compound, case, method, remark, areal density of contacts from the film's Mg to the electrode's Ta [per nm²], shortest length of contacts from the film's Mg to the electrode's Ta [Å], mean length of contacts from the film's Mg to the electrode's Ta [Å]
shorted MIM capacitor with a wurtzite Zn0.67Mg0.33O(0001) dielectric and Ta(110) electrodes, "8 cation planes thick, ordered alloy with zigzag chains of the rarer cation, bcc Ta strained to fit the film, single domain, at the interface that the polarization points toward", r²SCAN+rVV10, not checked against measurements; an interface reacted; the film reconstructed here, 8.6, 3.12, 3.49